Q: What does DFT (PBEsol) give for Sc5AsSe4 (space group Immm, orthorhombic)?
A: The density of states within about 0.2 eV of the Fermi level is 0.514 states/eV per atom.